Simulation summary

The (110) surface of bcc Fe (Im-3m) (6.0 Å film) was studied in PW91, where its electron work function equals 4.90 eV. When it is measured, the work function is 5.05 eV (bcc, single crystal, (110) face).
NbZr2N3 (10-10) (#164) (8.4 Å film) was studied in DFT (PBE), where its electron work function equals 3.72 eV.